Simulation summary

Within harmonic transition-state theory on rev-vdW-DF2, the H-transfer step from adsorbed CH₃CH₂C to the Ru(10-11) surface, CH₃CH₂C* → CH₃CHC* + H* (remark: this method missed its lab check on barriers) is found to have a log10 of the forward rate constant in s⁻¹ at 200 °C of 8.5, a log10 of the forward rate constant in s⁻¹ at 300 °C of 9.3, a log10 of the forward rate constant in s⁻¹ at 400 °C of 9.8 and a log10 of the reverse reaction rate per site in s⁻¹ at unit coverages and 300 °C of 8.1.
the reaction Al(Me-amd)(C2H5)* → Al(C2H5)* + Me-amd* on Al-terminated RuAl(100) (Me-amd: N,N'-dimethylacetamidinate) was studied in harmonic transition-state theory on rev-vdW-DF2 (remark: this method missed its lab check on barriers), where its log10 of the forward rate constant in s⁻¹ at 200 °C equals 6.4, its log10 of the forward rate constant in s⁻¹ at 300 °C equals 7.8, its log10 of the forward rate constant in s⁻¹ at 400 °C equals 8.8 and its log10 of the reverse reaction rate per site in s⁻¹ at unit coverages and 300 °C equals 9.4.
the reaction Al(N(CH3)2)F2* → AlF2* + N(CH3)2* on Al/Ni-terminated NiAl(110) was studied in harmonic transition-state theory on rev-vdW-DF2 (remark: this method missed its lab check on barriers), where its log10 of the forward rate constant in s⁻¹ at 200 °C equals 3.6, its log10 of the forward rate constant in s⁻¹ at 300 °C equals 5.4, its log10 of the forward rate constant in s⁻¹ at 400 °C equals 6.6, its log10 of the reverse reaction rate per site in s⁻¹ at unit coverages and 300 °C equals 11.6 and its base-10 logarithm of the reactive sticking coefficient at 300 °C equals 0.0.
Within harmonic transition-state theory on r2SCAN+rVV10//rev-vdW-DF2, the dissociation of adsorbed SiHCl into adsorbed SiH and adsorbed Cl on the Si-terminated (021) surface of C49-TiSi₂ (indexed with a < c < b) (remark: the same calculation in rev-vdW-DF2 missed its lab check on barriers) is found to have a log10 of the forward rate constant in s⁻¹ at 200 °C of 8.7, a log10 of the forward rate constant in s⁻¹ at 300 °C of 9.4, a log10 of the forward rate constant in s⁻¹ at 400 °C of 9.9 and a log10 of the reverse reaction rate per site in s⁻¹ at unit coverages and 300 °C of 3.7.
the splitting of SiCl₃CH₃* into CH₃* and SiCl₃* on the tetragonal MoSi₂(112) surface with silicon as the outermost layer was studied in harmonic transition-state theory on optB88-vdW//rev-vdW-DF2 (remark: the same calculation in rev-vdW-DF2 missed its lab check on barriers; a lower path, on which other bonds change too, may exist), where its log10 of the forward rate constant in s⁻¹ at 200 °C equals -5.9, its log10 of the forward rate constant in s⁻¹ at 300 °C equals -2.8, its log10 of the forward rate constant in s⁻¹ at 400 °C equals -0.6, its log10 of the reverse reaction rate per site in s⁻¹ at unit coverages and 300 °C equals -11.9 and its base-10 logarithm of the reactive sticking coefficient at 300 °C equals -14.5.
Within harmonic transition-state theory on RPBE//rev-vdW-DF2, the reaction Ti(CH3CH(CH3)O)3(CH3C(CH3)O)* → Ti(CH3CH(CH3)O)3* + CH3C(CH3)O* on Al-terminated Al3Ti(110) is found to have a log10 of the forward rate constant in s⁻¹ at 200 °C of 3.8, a log10 of the forward rate constant in s⁻¹ at 300 °C of 5.5, a log10 of the forward rate constant in s⁻¹ at 400 °C of 6.7 and a log10 of the reverse reaction rate per site in s⁻¹ at unit coverages and 300 °C of 3.9.
the reaction AlHI* → AlI* + H* on Mo(110) was studied in harmonic transition-state theory on r2SCAN+rVV10//rev-vdW-DF2 (remark: the same calculation in rev-vdW-DF2 missed its lab check on barriers; an adsorbate has partly split), where its log10 of the forward rate constant in s⁻¹ at 200 °C equals 12.9, its log10 of the forward rate constant in s⁻¹ at 300 °C equals 12.9 and its log10 of the forward rate constant in s⁻¹ at 400 °C equals 12.9.
Within harmonic transition-state theory on rev-vdW-DF2, the reaction NiO(acac)* → Ni(acac)* + O* on Ni(111) (acac: acetylacetonate) (remark: this method missed its lab check on barriers) is found to have a log10 of the forward rate constant in s⁻¹ at 200 °C of 9.1, a log10 of the forward rate constant in s⁻¹ at 300 °C of 9.8, a log10 of the forward rate constant in s⁻¹ at 400 °C of 10.2 and a log10 of the reverse reaction rate per site in s⁻¹ at unit coverages and 300 °C of 10.2.
Within harmonic transition-state theory on optB88-vdW//rev-vdW-DF2, the reaction SiH2Br* → SiH2* + Br* on Si-terminated ZrSi2(021) (axes c < a < b) (remark: the same calculation in rev-vdW-DF2 missed its lab check on barriers) is found to have a log10 of the forward rate constant in s⁻¹ at 200 °C of 8.1, a log10 of the forward rate constant in s⁻¹ at 300 °C of 8.9, a log10 of the forward rate constant in s⁻¹ at 400 °C of 9.5 and a log10 of the reverse reaction rate per site in s⁻¹ at unit coverages and 300 °C of 3.8.
Within harmonic transition-state theory on r2SCAN+rVV10//rev-vdW-DF2, CH₃C* → CH₃* + C* on Si-terminated CoSi₂(111) (remark: the same calculation in rev-vdW-DF2 missed its lab check on barriers; the surface itself rearranges) is found to have a log10 of the forward rate constant in s⁻¹ at 200 °C of -8.9, a log10 of the forward rate constant in s⁻¹ at 300 °C of -5.2, a log10 of the forward rate constant in s⁻¹ at 400 °C of -2.5 and a log10 of the reverse reaction rate per site in s⁻¹ at unit coverages and 300 °C of -1.0.
C₂H₂* → 2 CH* on Si-precovered Ir(111) (16.5 Si/nm²) (1.03 nm² cell) was studied in harmonic transition-state theory on RPBE//rev-vdW-DF2 (remark: the surface itself rearranges; the layer has a lower arrangement that the search missed; the layer is metastable), where its log10 of the forward rate constant in s⁻¹ at 200 °C equals -6.3, its log10 of the forward rate constant in s⁻¹ at 300 °C equals -2.8 and its log10 of the forward rate constant in s⁻¹ at 400 °C equals -0.3.
Within harmonic transition-state theory on optB88-vdW//rev-vdW-DF2, the reaction Rh(MeCp)* + O* → Rh(cyclo[C(CH2)CHCHCHCH])* + OH* on Rh(211) (remark: the same calculation in rev-vdW-DF2 missed its lab check on barriers) is found to have a log10(k_f/s⁻¹) at 200 °C, per site at unit coverages of -1.0, a log10(k_f/s⁻¹) at 300 °C, per site at unit coverages of 1.4, a log10(k_f/s⁻¹) at 400 °C, per site at unit coverages of 3.1 and a log10 of the reverse reaction rate per site in s⁻¹ at unit coverages and 300 °C of -2.0.
cyclopentadiene dehydrogenation (C5H6* → C5H5* + H*) on Al/Ir-terminated IrAl(110) was studied in harmonic transition-state theory on RPBE//rev-vdW-DF2, where its log10 of the forward rate constant in s⁻¹ at 200 °C equals 2.8, its log10 of the forward rate constant in s⁻¹ at 300 °C equals 4.6, its log10 of the forward rate constant in s⁻¹ at 400 °C equals 5.9, its log10 of the reverse reaction rate per site in s⁻¹ at unit coverages and 300 °C equals 3.8 and its base-10 logarithm of the reactive sticking coefficient at 300 °C equals -7.2.
the reaction Ni(Cp)* → Ni* + (Cp)* on Si-terminated NiSi2(111) was studied in harmonic transition-state theory on r2SCAN+rVV10//rev-vdW-DF2 (remark: the same calculation in rev-vdW-DF2 missed its lab check on barriers), where its log10 of the forward rate constant in s⁻¹ at 200 °C equals 6.7, its log10 of the forward rate constant in s⁻¹ at 300 °C equals 7.8, its log10 of the forward rate constant in s⁻¹ at 400 °C equals 8.6 and its log10 of the reverse reaction rate per site in s⁻¹ at unit coverages and 300 °C equals 9.9.
the reaction AlH* → Al* + H* on Al-terminated Al3Ta(110) was studied in harmonic transition-state theory on RPBE//rev-vdW-DF2, where its log10 of the forward rate constant in s⁻¹ at 200 °C equals 12.8, its log10 of the forward rate constant in s⁻¹ at 300 °C equals 12.9, its log10 of the forward rate constant in s⁻¹ at 400 °C equals 12.9 and its log10 of the reverse reaction rate per site in s⁻¹ at unit coverages and 300 °C equals 11.7.
Within harmonic transition-state theory on RPBE//rev-vdW-DF2, the reaction AlH(Cp)* → AlH* + (Cp)* on Al-terminated θ-CuAl2(001) is found to have a log10 of the forward rate constant in s⁻¹ at 200 °C of 6.7, a log10 of the forward rate constant in s⁻¹ at 300 °C of 7.6, a log10 of the forward rate constant in s⁻¹ at 400 °C of 8.3 and a log10 of the reverse reaction rate per site in s⁻¹ at unit coverages and 300 °C of 8.8.
the reaction (EtCp)* → cyclo[C(CHCH3)CHCHCHCH]* + H* on Al/Co-terminated CoAl(110) was studied in harmonic transition-state theory on RPBE//rev-vdW-DF2, where its log10 of the forward rate constant in s⁻¹ at 200 °C equals 8.6, its log10 of the forward rate constant in s⁻¹ at 300 °C equals 9.2, its log10 of the forward rate constant in s⁻¹ at 400 °C equals 9.7 and its log10 of the reverse reaction rate per site in s⁻¹ at unit coverages and 300 °C equals 6.4.
Within harmonic transition-state theory on RPBE//rev-vdW-DF2, dissociation of adsorbed HCN into CN* and H* on Si-terminated t-WSi₂(112) (tetragonal) (remark: the surface itself rearranges) is found to have a log10 of the forward rate constant in s⁻¹ at 200 °C of 3.5, a log10 of the forward rate constant in s⁻¹ at 300 °C of 5.3 and a log10 of the forward rate constant in s⁻¹ at 400 °C of 6.6.
the reaction Rh(Cp)* + H* → Rh* + CpH* on Si-terminated MnP-type RhSi(011) (axes b < a < c) was studied in harmonic transition-state theory on optB88-vdW//rev-vdW-DF2 (remark: the same calculation in rev-vdW-DF2 missed its lab check on barriers; the path may rise further; only an estimate, as no saddle converged), where its log10(k_f/s⁻¹) at 200 °C, per site at unit coverages equals -11.9, its log10(k_f/s⁻¹) at 300 °C, per site at unit coverages equals -7.7, its log10(k_f/s⁻¹) at 400 °C, per site at unit coverages equals -4.8 and its log10 of the reverse reaction rate per site in s⁻¹ at unit coverages and 300 °C equals 0.9.
Within harmonic transition-state theory on RPBE//rev-vdW-DF2, the Cl-transfer step from adsorbed WCl₂ to the W(110) surface, WCl₂* → WCl* + Cl* is found to have a log10 of the forward rate constant in s⁻¹ at 200 °C of 4.8, a log10 of the forward rate constant in s⁻¹ at 300 °C of 6.3, a log10 of the forward rate constant in s⁻¹ at 400 °C of 7.3 and a log10 of the reverse reaction rate per site in s⁻¹ at unit coverages and 300 °C of 4.9.
Within harmonic transition-state theory on r2SCAN+rVV10//rev-vdW-DF2, the reaction N2* → 2 N* on Ni-terminated δ-Ni2Si(100) (axes b < a < c) (remark: the same calculation in rev-vdW-DF2 missed its lab check on barriers; a much lower path may exist) is found to have a log10 of the forward rate constant in s⁻¹ at 200 °C of -15.1, a log10 of the forward rate constant in s⁻¹ at 300 °C of -10.5, a log10 of the forward rate constant in s⁻¹ at 400 °C of -7.3, a log10 of the reverse reaction rate per site in s⁻¹ at unit coverages and 300 °C of -1.6 and a base-10 logarithm of the reactive sticking coefficient at 300 °C of -17.1.
Within harmonic transition-state theory on RPBE//rev-vdW-DF2, the elementary step SiCl₃OCH(CH₂N(CH₃)₂)(CH₃)* → dmap* + SiCl₃* on NiSi(111) with Ni/Si termination (dmap: 1-dimethylamino-2-propoxide) (remark: it probably has a faster way to split; only an estimate, as no saddle converged; the reactant is unbound in this method, so this means little) is found to have a log10 of the forward rate constant in s⁻¹ at 200 °C of -6.3, a log10 of the forward rate constant in s⁻¹ at 300 °C of -3.1 and a log10 of the forward rate constant in s⁻¹ at 400 °C of -0.9.
the reaction H2* → 2 H* on Al/Sc-terminated Al3Sc(111) precovered with 13.8 Al per nm² (1.16 nm² cell) was studied in harmonic transition-state theory on r2SCAN+rVV10//rev-vdW-DF2 (remark: the same calculation in rev-vdW-DF2 missed its lab check on clean surfaces' barriers; only an estimate, as no saddle converged), where its log10 of the forward rate constant in s⁻¹ at 200 °C equals 3.3, its log10 of the forward rate constant in s⁻¹ at 300 °C equals 4.4, its log10 of the forward rate constant in s⁻¹ at 400 °C equals 5.1, its log10 of the reverse reaction rate per site in s⁻¹ at unit coverages and 300 °C equals 7.8 and its base-10 logarithm of the reactive sticking coefficient at 300 °C equals -6.7.